Calculated properties

amorphous Al2O3 on amorphous InGa3Zn2O8, Al atom (bonded to 4 O at 1.73 to 1.86 Å; 1.9 Å from the defect's centre; 0.2 Å into the amorphous InGa3Zn2O8 from the interface) at N on O's site with added H (charge +4; spin moment 2 μB; 0.4 Å into the amorphous InGa3Zn2O8 from the interface) in a stack; PBEsol ΔSCF on HSE06 geometries (remark: atoms' shifts narrowly missed their lab check; one small model of the interface; includes a wider rearrangement of the stack; an unsure alignment; the frozen core made Al's shifts 12% off in test molecules); Al 2p core-level shift in the initial-state approximation, with respect to the same atom in the absence of the defect: 0.15 eV; final-state term of ΔE_B(Al 2p) relative to the same atom in the defect-free model: 0.07 eV